Calculated properties

Compound  Case  Functional  Remark  EA [eV]
GaInSeTe  atomically thin sheet  AM05  doubtful  4.35
lithium bismuth chloride (LiBiCl₄)  atomically thin sheet  r2SCAN  -  4.39